Simulation summary

Ti2CrNiIr2Al2 [P-4m2] was studied in r2SCAN meta-GGA, where its site moments (Ti) equals -0.28 μB, its site moments (Cr) equals 2.18 μB and its site moments (Ni) equals -0.61 μB.
Within r2SCAN meta-GGA, Ni2Pd4Cu3 [C2/m] is found to have a site moments (Ni) of 0.94 μB.